Simulation summary

[DFT (PBEsol)] Cs2AgBiBr6 [P4/mmm, no. 123], P4/mmm ordered phase, 33% dissimilar pairs: volume per atom = 36.0 Å³/atom